Simulation summary

Within DFT-r2SCAN, tetragonal Pd2PtCu (space group #131) is found to have a centre of the filled Cu d states of -2.02 eV.